{"compound": "P–Ga pair (neutral atoms, isolated)", "system": "lowest-energy electronic solution found, vs. two non-interacting atoms", "method": "scalar-relativistic Hartree-Fock", "remark": "not checked against measurements", "interatomic potential at 0.2 Å [eV]": 8835.3, "interatomic potential at 0.25 Å [eV]": 5525.3, "interatomic potential at 0.3 Å [eV]": 3598.0, "interatomic potential at 0.35 Å [eV]": 2418.3, "interatomic potential at 0.4 Å [eV]": 1690.0, "interatomic potential at 0.45 Å [eV]": 1226.2}
{"compound": "near-interface Ge dangling bond backed by three Ge, HfO₂ on Ge(001)", "system": "0.4 Å into the Ge from interface 1, the upper (001) face of Ge against HfO2, Fermi level at the VBM of Ge, against H2 molecules", "method": "HSE", "remark": "one site in one model; not checked against measurements", "E_f from the H-passivated site, q = 0 [eV]": 0.51, "E_f from the H-passivated site, q = -1 [eV]": 0.59}
{"compound": "Si₄O₅N₂ layer on the (001) surface of silicon", "system": "Si atom (bonded to 3 O at 1.61 to 1.64 Å and 1 Si at 2.40 Å; bonded to the added O; 0.3 Å into the Si from the interface) at interstitial O (charge 0; 0.9 Å into the Si from the interface) in a stack", "method": "r2SCAN ΔSCF on HSE06 geometries", "remark": "atoms' shifts narrowly missed their lab check; one small model of the interface; the frozen core made Si's shifts 12% too large in test molecules", "Si 2p XPS chemical shift from the mean binding energy inside the defect-free silicon [eV]": 2.63}
{"compound": "bare amorphous Al2O3", "system": "Al atom (in C2H6Al; bonded to 2 C, and to 2 O of the surface) of reacted AlMe3 (split into C2H6Al (on Al and O) and CH3 (on Al)), coverage 0.90 per nm²", "method": "PBEsol ΔSCF on r2SCAN+rVV10 geometries", "remark": "its lab check passed, but had no case like this; one small patch, and a learned potential made the glass; its calibration, in a metal, may not carry over; other products may be lower", "Al 2p3/2 binding energy (referenced to the vacuum level of the adsorbate-free surface, calibrated to one measured line) [eV]": 79.87}
{"compound": "surface reaction Si₃H₈* → SiH₃SiH₂SiH₂* + H* on the Si-terminated PtSi(011) surface (axes b < a < c)", "method": "RPBE//rev-vdW-DF2", "remark": "the reactant is unbound in this method, so this means little", "reaction barrier measured from the adsorbed reactant [eV]": 0.42}
{"compound": "AlN(0001) with 0.75 ML NH₂ + 0.25 ML NH₃ on the surface Al atoms", "system": "reaction N-H* + MoOCl4 → N-MoCl4(OH)*, supercell area 1.00 nm², p_gas = 10 Pa", "method": "transition-state theory on rev-vdW-DF2//r2SCAN+rVV10", "remark": "this method missed its lab check on sticking probabilities; an electron probably moves on adsorption; other bonds change too; the adsorbed molecule is an ion; the polar slab has an unscreened field; the product can fall back, so it assumes a further step that takes 1 s; with estimated vibrations", "common logarithm of the net per-site reaction rate in s⁻¹ at 150 °C, competition from other reactions ignored": -7.6, "common logarithm of the net per-site reaction rate in s⁻¹ at 250 °C, competition from other reactions ignored": -8.8, "common logarithm of the net per-site reaction rate in s⁻¹ at 350 °C, competition from other reactions ignored": -9.7, "common logarithm of the net per-site reaction rate in s⁻¹ at 450 °C, competition from other reactions ignored": -10.3}
{"compound": "Cl-covered W(110) surface (atomic Cl adlayer)", "system": "1.14 nm² of surface per periodic cell", "method": "rev-vdW-DF2", "remark": "at best metastable in rev-vdW-DF2; lies above a mixture of thinner and denser layers in rev-vdW-DF2", "mean formation energy per adsorbate at 13.2 per nm², against Cl₂(g) [eV]": -1.83}
{"compound": "Gd-substituted polar orthorhombic Hf₀.₅Zr₀.₅O₂ with Gd on 6.25% of cation sites and 1.56% of the O sites vacant to compensate it", "system": "in-plane cell vectors of the polar phase's (111) plane scaled by -1% biaxial strain, own orientation of lowest energy, one special quasi-random Hf₁₅Zr₁₅Gd₂O₆₃ cell", "method": "HSE06 on r2SCAN+rVV10 geometries", "remark": "not checked against measurements; 4f levels left out", "calculated energy gap (counting any defect levels) [eV]": 4.85}
{"compound": "hydroxylated m-ZrO₂(1̄11) with 4.5 bridging OH/nm²", "system": "acetic acid adsorbed, cell footprint 1.33 nm²", "method": "r2SCAN+rVV10", "remark": "includes a rearrangement of the surface", "change in the surface-normal dipole moment per cell on adsorption, positive if its positive end is on the vacuum side [e Å]": 0.10, "zero-point energy correction to the adsorption energy [eV]": -0.03, "adsorption entropy ΔS_ads at 250 °C and 1 bar, harmonic approximation [J/(mol K)]": -169}
{"compound": "a-Si₃N₄ surface bearing 4.3 NH₂ groups and 4.3 NH groups per nm²", "system": "HfCl4 adsorbed on a full inhibitor layer of benzenethiol (bound by PhSH + NH2* → C6H5S* + NH3; 3.4 per nm²), supercell area 1.16 nm², p_gas = 10 Pa", "method": "transition-state theory on rev-vdW-DF2//r2SCAN+rVV10", "remark": "not checked against measurements; one patch of a glass that a learned potential made; the slab has a lower form; with estimated vibrations", "log10 θeq of the intact molecule at 250 °C, neglecting reactions": -9.6}
{"compound": "SiC/θ-CuAl₂(001) (Al-terminated)", "method": "optB88-vdW//rev-vdW-DF2", "remark": "the same calculation in rev-vdW-DF2 missed its lab check", "formation energy (gas-phase references: CH₄, SiH₄, H₂) [eV]": 1.85}
{"compound": "amorphous MoO₃ slab with a surface OH density of 4.1 per nm², modeling the native oxide on molybdenum", "system": "reaction O-H* + Ru(tmm)(CO)3 → O-Ru(CO)3(tmm·H)* (Ru(tmm)(CO)3 = tricarbonyl(trimethylenemethane)ruthenium) at a full inhibitor layer of (dimethylamino)trimethylsilane (bound by SiMe3(NMe2) + H* → SiC3H9* + C2H7N; 2.7 per nm²), less one molecule per cell,, supercell area 1.46 nm², p_gas = 10 Pa", "method": "transition-state theory on r2SCAN+rVV10", "remark": "not checked against measurements; from a constrained structure, not a true saddle; one patch of a glass that a learned potential made; with estimated vibrations", "log10(k_rev/s⁻¹) at 250 °C": 5.7}
{"compound": "the aqueous equilibrium [Hf(OH)6]²⁻ + Cl⁻ + H⁺ ⇌ [HfCl(OH)5]²⁻ + H2O", "method": "ωB97M-V/SMD//B3LYP-D4 with 12 explicit outer waters plus a DLPNO-CCSD(T) correction found without them", "remark": "not checked against measurements, and ωB97M-V/SMD's mean absolute error on binding constants is 1.8 log units; a structure keeps a stray imaginary mode", "decimal logarithm of the equilibrium constant K at 25 °C": 6.7}
{"compound": "orthorhombic Pca2₁ HfO₂ with Si on 12.5% of cation sites, the dopants ordered in consecutive neighbouring cation planes perpendicular to the polar phase's a axis", "system": "variable-cell relaxation to zero stress, Hf₂₈Si₄O₆₄ supercell", "method": "HSE", "remark": "not checked against measurements", "bulk modulus (Voigt–Reuss–Hill average) [GPa]": 206, "shear modulus G (VRH) [GPa]": 101}
{"compound": "gas-phase dissociative ionization e⁻ + Ni(CNMe) → Ni + CNMe⁺ + 2 e⁻", "system": "CNMe: methyl isocyanide", "method": "r2SCAN-D4//ωB97X-D3(BJ)", "remark": "not checked against measurements; the double hybrid and the other functionals disagree; an electronic state is unsure", "thermochemical reaction threshold ΔE(0 K) [eV]": 12.99}
{"compound": "α-quartz silica", "space_group": "P3₂21", "system": "niobium-for-silicon substitution, charge -1, spin 1, about C2 symmetry, nucleus: O with 1 Si at 1.58 Å and 1 Nb at 1.97 Å, 1.97 Å from the atom with the most spin, mean of 2 alike", "method": "DD-PBE0 on HSE06 geometries", "isotropic ¹⁷O hyperfine constant A_iso [MHz]": 3.18, "anisotropic ¹⁷O hyperfine coupling constant b (A∥ = a + 2b) [MHz]": -1.82, "¹⁷O quadrupole coupling constant [MHz]": -2.77, "N↑ − N↓ in the atom's Voronoi cell [electrons]": 0.078}
{"compound": "the reaction CCHCHC(C)CHC* → CCHCHCCHC* + C* on Ir(111)", "method": "rev-vdW-DF2", "remark": "the saddle is mainly another motion than the bond's breaking", "breaking C–C bond length in the transition state [Å]": 2.71, "abs(ν_imag) at the TS, rigid slab [cm-1]": 120, "net adsorbate charge at the transition state from Bader analysis [e]": -1.18, "ZPE correction to Ea,fwd [eV]": -0.06}
{"compound": "[Mn(H₂O)₆]3+ = [Mn(OH)(H₂O)₅]2+ + H+ (aqueous)", "method": "PBE0-D3(BJ)/SMD//B3LYP-D4 with no outer waters and a literature proton hydration energy", "remark": "the same calculation in ωB97M-V/SMD missed its lab check; the method's mean absolute error on like measurements is 4.1 log units", "pKa (25 °C)": -11.7}
{"compound": "defect complex V_O + 2 H near the heterointerface of an amorphous HfO₂ film on amorphous InGaZn₄O₇", "system": "z = 0.6 Å into amorphous InGaZn₄O₇, with z = 0 at interface 1", "method": "TASK", "remark": "one site in one model; one charge is only metastable; the same calculation in HSE06 missed its lab check", "(+2/+1) charge transition level above the a-InGaZn₄O₇ VBM [eV]": 3.95}
{"compound": "gas-phase dissociation GaEt2⁺ → GaEt + C2H5⁺", "method": "ωB97M-V//ωB97X-D3(BJ)", "remark": "not checked against measurements", "dissociation energy at 0 K [eV]": 3.43}
{"compound": "bond-cleaving attack of HF, accompanied by HCl, on the Si–N bond of the Si3N4 cluster model Si(NH₂)₂F-NHSiH₃ in water", "system": "reactants plus 3 explicit H2O, preformed etchant complex conc. 1 M, associative mechanism", "method": "ωB97M-V/SMD//B3LYP-D4", "remark": "this method missed its lab check", "G_rel of the 3rd intermediate (adduct, T = 25 °C, zero at isolated reactants) [kJ mol⁻¹]": -77.3, "Gibbs free energy of the fourth transition state (2 H transfers) relative to the separated reactants at 25 °C [kJ mol⁻¹]": -59.2, "Gibbs free energy of the fourth intermediate (adduct) relative to the separated reactants at 25 °C [kJ mol⁻¹]": -149.5, "Gibbs free energy of the fifth transition state (Si–N bond cleavage) relative to the separated reactants at 25 °C [kJ mol⁻¹]": -117.7, "product-complex free energy at 25 °C, referenced to the free reactants [kJ mol⁻¹]": -130.4}
{"compound": "a-InGaZnO (In:Ga:Zn = 1:4:1)", "system": "O atom (neighbours Ga at 1.83 Å (which has 4 O), Zn at 2.04 Å (4 O), In at 2.20 Å (6 O); 3.07 Å from the defect) at an O vacancy (charge +1; the missing O was bonded to 1 Ga and 2 Zn; nearest metals Ga at 1.8 Å, Zn at 2.0 Å, Zn at 2.3 Å, Ga at 3.2 Å and Ga at 3.5 Å)", "method": "r²SCAN", "remark": "a learned potential made the glass; this form is never the stable one in HSE06", "s-orbital spin population in the atom's PAW sphere [electrons]": 0.003, "p component of the local spin magnetization in the PAW sphere [electrons]": 0.032}
{"compound": "amorphous Ga₂O₃ (a-Ga₂O₃)", "system": "Ga atom (with a share of the trapped electrons; neighbours O at 1.87, 1.87 and 1.97 Å; nearest metal Ga at 2.45 Å; 1.27 Å from the defect) at an O vacancy (charge 0; the missing O was bonded to 3 Ga; nearest metals Ga at 1.3 Å, Ga at 1.7 Å, Ga at 3.0 Å, Ga at 3.2 Å and Ga at 3.3 Å)", "method": "r²SCAN", "remark": "a learned potential made the glass; includes a lasting rearrangement of the glass", "additional s electron count in the atom's sphere compared with its defect-free value": 0.13}
{"compound": "silicon-I", "system": "interstitial nitrogen paired with nitrogen at a substitutional site, charge 0, atom: Si with 4 Si at 2.32 to 2.36 Å, 3.2 Å from the defect", "method": "r2SCAN ΔSCF", "remark": "such values missed their lab check; one k-point can split like atoms by about 0.3 eV; the frozen core may make Si's shifts 10 to 20% too large", "Si 2p XPS chemical shift relative to the defect-free host [eV]": -0.17, "initial-state Si 2p binding-energy shift with respect to the pristine crystal [eV]": -0.17, "final-state contribution to the Si 2p core-level shift relative to the perfect crystal [eV]": 0.00}
{"compound": "surface reaction SiN(CH₃)₂* → N(CH₃)₂* + Si* on the Si-terminated CoSi₂(111) surface", "method": "rev-vdW-DF2", "remark": "the saddle has no imaginary mode on a rigid slab", "dTS(N-Si), breaking bond [Å]": 3.06, "net adsorbate charge at the transition state from Bader analysis [e]": -0.44, "ZPE correction to Ea,fwd [eV]": -0.04}
{"compound": "hydroxylated bixbyite In2O3(111), with 3.4 bridging OH per nm²", "system": "band of the O-H stretch of OH bonded to two In (3 modes per cell), 1.8 nm² cell", "method": "GGA-PBEsol", "remark": "such values missed their lab check in r2SCAN+rVV10", "intensity-weighted mean harmonic frequency [cm-1]": 3702}
{"compound": "isolated slab of 6 cation layers cleaved from bulk brookite TiO₂ parallel to (100)", "system": "orientation given for a 9.2 × 5.4 × 5.1 Å bulk cell, 1 × 2 nitrogen atoms replacing 1 × 3 oxygen atoms per 28 Å² cell on each face", "method": "r2SCAN+rVV10", "remark": "not checked against measurements", "surface stress component parallel to the 5.12 Å lattice vector (positive = tensile) [N/m]": 3.61, "surface stress perpendicular to the 5.12 Å cell edge (tensile positive) [N/m]": 4.63, "absolute shear surface stress along the 5.12 Å lattice vector [N/m]": 1.63}
{"compound": "the aqueous equilibrium [Cu(H2O)6]²⁺ + C5H7NO4²⁻ ⇌ [Cu(C5H7NO4)(H2O)3] + 3 H2O", "system": "ligand, in any protonation state: L-glutamate", "method": "r2SCAN-D4/SMD//B3LYP-D4 with no outer waters", "remark": "the same calculation in ωB97M-V/SMD missed its lab check; the method's mean absolute error on like measurements is 8.8 log units", "log₁₀ K_bind (25 °C)": 26.1}
{"compound": "IGZO (InGaZnO₄)", "space_group": "P2/m", "system": "interstitial hydrogen paired with interstitial fluorine, Ga and Zn ordered in rows, charge 0, atom: Ga with 5 O at 1.90 to 2.08 Å and 1 F at 1.93 Å, 1.9 Å from the defect", "method": "r2SCAN ΔSCF", "remark": "such values missed their lab check, which had only other elements", "Ga 2p XPS chemical shift relative to the defect-free host [eV]": -0.04, "initial-state Ga 2p binding-energy shift with respect to the pristine crystal [eV]": -0.15, "final-state contribution to the Ga 2p core-level shift relative to the perfect crystal [eV]": 0.11}
{"compound": "gas-phase protolysis Ru(C2H5)Cp(CO)2 + N2H4 → Ru(NH2NH)Cp(CO)2 + C2H6", "method": "transition-state theory with Eckart tunneling on ωB97M-V//ωB97X-D3(BJ)", "remark": "this method missed its lab check on rates", "log10 P_rxn (per collision, T = 100 °C, high-pressure limit)": -36.4, "log10 P_rxn (per collision, T = 200 °C, high-pressure limit)": -30.1, "log10 P_rxn (per collision, T = 300 °C, high-pressure limit)": -25.9, "log10 P_rxn (per collision, T = 400 °C, high-pressure limit)": -22.8}
{"compound": "a-InGaZnO (In:Ga:Zn = 3:1:1)", "system": "Zn atom (bonded to 4 O at 1.88 to 2.09 Å), defect-free quenched configuration #1", "method": "r2SCAN with semicore states", "remark": "such values missed their lab check; a learned potential made the glass", "C_Q (e²qQ/h) of ⁶⁷Zn [MHz]": 20.9}
{"compound": "a-InGaZnO (In:Ga:Zn = 1:1:2)", "system": "O atom (neighbours Zn at 1.89 Å (which has 4 O), Ga at 1.92 Å (4 O), Ga at 1.95 Å (4 O), Zn at 2.09 Å (4 O)), defect-free quenched configuration #6", "method": "r²SCAN", "remark": "not checked against measurements; a learned potential made the glass", "ΔEB(O 1s, initial state) with respect to the pristine-film O average [eV]": 1.24}